First-principles data

According to harmonic transition-state theory on optB88-vdW//rev-vdW-DF2, the reaction Ru(dmpd)2* → Ru(CH3C(CH)CHC(CH2)CH3)(dmpd)* + H* on Ru(0001) precovered with 10.1 H per nm² (1.59 nm² cell, dmpd: 2,4-dimethylpentadienyl) (remark: the same calculation in rev-vdW-DF2 missed its lab check on clean surfaces' barriers; the search may have missed a lower arrangement of the layer; any barrier to entering the layer is left out; may be too fast, as any rise to the separated fragments isn't counted) has a log10 of the reactive sticking probability at 300 °C, assuming no blocking by the layer of 0.0.
According to harmonic transition-state theory on r²SCAN+rVV10//rev-vdW-DF2, the reaction Mo(C6H6)(CO)3* → Mo(cyclo[CCHCHCHCHCH])(CO)3* + H* on Mo(110) precovered with 9.1 CO per nm² (1.75 nm² cell) (remark: the same calculation in rev-vdW-DF2 missed its lab check on clean surfaces' barriers; the barrier may be too high, as the path starts above the reactants' lowest state; any barrier to entering the layer is left out; may be too fast, as any rise to the separated fragments isn't counted) has a log10 of the reactive sticking probability at 300 °C, assuming no blocking by the layer of 0.0.